At the PET-OMat-S (machine-learned potential) level, Ag$_{2}$Cu$_{3}$Pt(11$\bar{2}$0) (R3m, rhombohedral) (8.1 Å thin film) shows a surface energy per unit area of 1.25 J/m2.
Experiment gives In (I4/mmm) a mean surface energy of 0.6 J/m². According to HSE06 hybrid DFT, the (001) surface of In (P4132) (6.0 Å film) (remark: doubtful: it includes the strain energy of another functional's geometry) has a surface energy per unit area of 0.35 J/m2.